* HgZn2SbI3 (Pmm2), (010) surface: r2SCAN+rVV10 surface energy per unit area 0.29 J m-2
* orthorhombic GeS (Pnma, No. 62): r2SCAN+D4 ρ 4.14 g/cm^3, energy above the convex hull of competing phases 35 meV atom⁻¹ [expt.: density = 4.24 g/cm³ (single crystal, 298 K)]
* Li5MgHf18N24 (P-3m1), (10-13) surface: r²SCAN surface energy per unit area 1.86 J m-2
* Ag2CdSiTe4 (Pc): HSE06+D3 calculated lowest direct bandgap 1.70 eV, calculated energy gap including spin-orbit interaction 1.46 eV, ρ 6.02 g/cm^3, energy above the convex hull of competing phases 7 meV atom⁻¹
* CsZnScS3 (Cmcm): HSE06 calculated energy gap 3.19 eV
* LiAlW4Si7N16 (R-3m, No. 166): r²SCAN V/N 10.5 Å^3/atom
* PbSn2Te3 (Cmc21): r2SCAN+rVV10 ρ 6.97 g/cm^3, energy above the convex hull of competing phases 33 meV atom⁻¹, E_coh 3.24 eV/atom
* YIn11N12 (Pmc21, No. 26): DD-RSH-CAM with spin-orbit coupling calculated energy gap 0.98 eV
* CaPd5 (P6/mmm, No. 191): r²SCAN ρ 8.85 g/cm^3, energy above the convex hull of competing phases 8 meV atom⁻¹, E_coh 4.14 eV/atom, density of states at the Fermi energy 0.89 per eV per atom
* LiZr2Rh2AgSn2 (R3m, No. 160): r2SCAN+rVV10 V/N 17.3 Å^3/atom
* Ca6MgNiPt (Immm, No. 71): r²SCAN net magnetic moment μ 0.00 μB per atom
* HgIn (R-3m, No. 166): G₀W₀@r2SCAN G0W0 electron lifetime at 2 eV 13.0 fs, single-shot GW inelastic MFP of excited electrons at 2 eV 20.0 nm, single-shot GW inelastic MFP of excited electrons at 5 eV 3.8 nm, inelastic lifetime τ of 2 eV holes in the G0W0 approximation 10.1 fs, hole IMFP at 2 eV (G0W0) 13.4 nm